According to ωB97X-D3(BJ), gaseous GeBr3I⁻ (doublet, anion of: tribromoiodogermane) has a minimum center–ligand bond length r(Ge–Br) of 2.380 Å, a longest Ge–Br distance from the central atom to a ligand of 2.460 Å, a Ge–I separation of 2.754 Å, a narrowest Br–Ge–Br angle of 102 degrees, a ∠(Br–Ge–Br)_max of 103 degrees and a smallest bromine–germanium–iodine angle of 106 degrees.